DFT results

[PET-OMAD-S (machine-learned potential)] Sr4H5F3 [P-43m]: Hill shear modulus = 25.19 GPa, Hill-averaged Young's modulus = 64.27 GPa, highest Γ-point phonon frequency of the simulation cell = 921.0 1/cm, ΔE_mix vs. Fm-3m SrF2 and Fm-3m SrH2 = 8.787 meV atom⁻¹, Poisson's ratio ν_H in the Hill approximation = 0.276, polycrystalline P-wave velocity = 4.779 km s⁻¹
[GGA-PBEsol] CaYS2 [P4/mmm]: V/N = 21.0 Å³/atom
[r²SCAN] VAuGa [P-62m], keeping the VIrGa lattice: mean NN distance = 2.565 Å, mean distance between the gold site and the 11 closest atoms = 2.654 Å
[HLE17] Ru2Co2PtNi [P4/mmm] (remark: doubtful): net spin moment = 0.36 Bohr magnetons per atom
[PET-MAD-S 1.6 (machine-learned potential)] Ti3W5 [Im-3m] (remark: without LO-TO splitting): highest optical phonon frequency at Γ = 284 1/cm
[BEEF-vdW] Ta2Nb3VC3 [P3m1]: density of states within about 0.2 eV of the Fermi energy = 0.357 states/eV per atom
[r2SCAN+rVV10] AgTlS [P4/nmm]: lattice parameter a = 4.159 Å, lattice parameter c = 8.037 Å, density = 8.227 g/cm³, mean NN distance = 2.831 Å
[PET-MAD-S 1.6 (machine-learned potential)] ordered CdS0.25Te0.75 [P3m1]: V/N = 32.6 Å³/atom
[DSH] CsLiAgCl2I [P2_1]: calculated band gap = 6.17 eV
[SevenNet-0 (machine-learned potential)] BeZnCdTe3 [Cc]: transverse acoustic velocity v_T in polycrystalline form = 1.564 km s⁻¹, Debye temperature derived from elastic moduli = 170.7 K
[GGA-PBEsol] Cs2CoS2F [P-3m1], +1.5% uniaxial deformation along [0001] (remark: doubtful): one-third of the trace of the high-frequency dielectric tensor = 9.312, zero-frequency electronic refractive index (directional average) = 3.052
[GGA-PBEsol] LuCu4In [F-43m], +2.4% biaxial strain in the (001) plane: V/N = 15.1 Å³/atom
[PET-OMat-S+D3(BJ) (machine-learned potential)] InGa5P6 [P3m1]: single-crystal elastic constant C44 = 35.71 GPa, Poisson's ratio ν_H in the Hill approximation = 0.266, calculated Vickers hardness (empirical relation) = 6.495 GPa, polycrystalline P-wave velocity = 5.621 km s⁻¹, transverse acoustic velocity v_T in polycrystalline form = 3.176 km s⁻¹, Debye temperature derived from elastic moduli = 380.8 K
[r2SCAN+rVV10] BeInAlSe2S2 [C2]: calculated band gap = 2.26 eV
[HSE] BaYF5 [P4/mmm], -0.75% (001) biaxial strain: calculated band gap = 8.76 eV
[r²SCAN] InGa6Sb5As2 [R3m]: V/N = 27.9 Å³/atom